Calculated properties

[r2SCAN] KHg(100) surface in P-1: workfunction = 2.14 eV
[r2SCAN] α-MgH2(210) surface in P42/mnm: surface energy γ = 0.68 J m-2
[r²SCAN+rVV10] In4AsP3 in Pmn21: ΔEf = -0.35 eV atom⁻¹
[r²SCAN with the gap of HSE06, with independent particles] TlSbO2 in Cc: k (film, λ = 248 nm) = 1.34, real part of the film's complex refractive index at 248 nm = 2.58
[HSE06] Sr3Sn2O7 in Cmc21: calculated smallest direct band-gap energy Eg,dir = 4.26 eV
[r²SCAN+rVV10] BiGe2O6 in P-31m, spin polarization neglected: calculated electronic band gap = 0.54 eV
[r²SCAN+rVV10] In2MoN4 in Fd-3m, temperature: 300, grain: 20: maximum directional lattice thermal conductivity at room temperature from the Boltzmann transport equation with r2SCAN = 17.54 W/m·K, isotopically pure average lattice thermal conductivity at room temperature (r2SCAN, BTE) = 17.67 W/m·K, four-phonon (4ph) share of scattering among the phonons responsible for heat transport at room temperature from the Peierls–Boltzmann equation in r2SCAN = 5.8 %, phonon MFP at 50% of cumulative κL at room temperature from the Boltzmann transport equation with r2SCAN = 161.8 nm, lattice contribution to the thermal conductivity along a at room temperature (Boltzmann transport, r2SCAN functional) = 17.54 W/m·K, lattice thermal conductivity along the b axis at room temperature (BTE, r2SCAN) = 17.54 W/m·K
[r2SCAN] CaAu in Cmcm: calculated electronic band gap = 0.00 eV